Calculated properties

[SevenNet-l3i5 (machine-learned potential)] HgBe3S2Te2 in P3m1 (remark: doubtful: it relaxed to a cell whose proportions differ from the given one's by over 8%): volume = 25.5 Å³/atom
[HSE12] TlHHfF6 in P1: theoretical band gap = 7.34 eV
[HSE06] Lu2HfO5 in C2/c: mean distance from the Hf site to its 6 nearest neighbours = 2.099 Å
[PBEsol] VTl2F4 in I4/mmm: volume = 16.7 Å³/atom
[vdW-DF] RuIn3 in P42/mnm: volume = 24.7 Å³/atom
[PBEsol] ordered In0.5Al0.5S in Pnma: transverse speed of sound in a polycrystal = 1.925 km/s, elastic Debye temperature = 223.7 K
[LDA] HfSiO4 in I41/amd: theoretical smallest direct gap = 5.753 eV
[EAM (force field)] MgZrAuAg in F-43m (remark: without LO-TO splitting): highest zone-center phonon frequency = 274 cm-1
[rVV10] In2Ga2STe3 in P3m1: lowest optical phonon at the zone centre (negative if imaginary) = 16.96 cm⁻¹
[PBEsol on HSE06 bands with spin–orbit coupling] SnInPSe in P3m1: electron mobility at 300 K (mean over directions) = 2672 cm²/(V s), electron mobility at 300 K (in the basal plane) = 2177 cm²/(V s), electron mobility at 300 K (along c) = 3662 cm²/(V s), hole mobility at 300 K (mean over directions) = 311.6 cm²/(V s), hole mobility at 300 K (in the basal plane) = 89.36 cm²/(V s), hole mobility at 300 K (along c) = 755.9 cm²/(V s)
[r²SCAN+D3(BJ)] MgV2F6 in C2/m (remark: not the ground state): density = 3.648 g/cm³, mean distance to the nearest neighbour = 2.036 Å, lattice constant a = 9.972 Å, lattice constant b = 3.180 Å, lattice constant c = 6.906 Å, β of the conventional cell = 93.33 °
[r²SCAN+D3(BJ)] TaPt2SSe5 in P3m1, -0.8% (0001) biaxial strain: density of states within about 0.2 eV of the Fermi level = 0.235 states/eV per atom, energy relative to the unstrained cell = 1.458 meV/atom, mean in-plane stress, positive in tension = -1.389 GPa